Calculated properties

Task: estimate the DFT (r2SCAN) result for TiV3S8 (P63mc).
Answer: n(Ti 3d) per atom summed over filled states 2.6, n(V 3d) per atom summed over filled states 3.7, occupied V 3d band center relative to the Fermi level -2.55 eV, n(S 3p) per atom summed over filled states 4.5 and occupied S 3p band center relative to the Fermi level -3.05 eV